Computed values

AuKC<sub>2</sub> (space group P4/mmm, tetragonal)
functional: r²SCAN
V<sub>zz</sub> at the Au nucleus: -99.9 ×10²¹ V/m²
(V<sub>xx</sub> − V<sub>yy</sub>)/V<sub>zz</sub> at the Au site: 0.00

C15 Laves phase GdRu2 (space group Fd-3m)
functional: r²SCAN
shear modulus of elasticity: 16.9 GPa
Young's modulus: 48.9 GPa
universal anisotropic index: 2.1

TlCeCr2O8 (space group C2/m)
functional: HSE06
maximum absolute site-projected moment within Ce spheres: 0.95 μB

Ba2ZnFe2F14 (space group Pc)
functional: r2SCAN+U shifted to the HSE06 gap
index of refraction at 589 nm for light polarized 18° from the c-axis: 1.76
refractive index along the b axis at 589 nm: 1.52
n(589 nm) at 14° from the a axis: 1.53

Zn<sub>2</sub>Ir<sub>2</sub>CoMnTa<sub>2</sub> (space group P-4m2, tetragonal)
functional: r2SCAN+SOC
Mn orbital magnetic moment (spin quantization axis along c): 0.020 μB
orbital magnetic moment of tantalum with spins along the a axis: -0.024 μB
orbital magnetic moment of manganese with spins along the a axis: 0.024 μB

AuPtV<sub>6</sub> (space group Pm-3, cubic)
functional: r²SCAN
remark: The state that began with all its spins parallel has moments of quite other sizes, and lies 32 meV per spin above this order in r2SCAN, which is far less than in the model. So its spins don't follow the model, and none of these values can be relied on
θ<sub>CW</sub>: -318 K

CoFeYSi<sub>2</sub> (space group I-4m2, tetragonal)
functional: r2SCAN+SOC
Fe orbital magnetic moment (spin quantization axis along c): 0.023 μB
Co orbital magnetic moment (spin quantization axis along c): 0.033 μB
orbital magnetic moment of iron with spins along the a axis: 0.039 μB
orbital magnetic moment of cobalt with spins along the a axis: 0.028 μB

SnTi<sub>3</sub>H (space group Pm-3m, cubic)
functional: r²SCAN
lowest-energy plasmon: 16.61 eV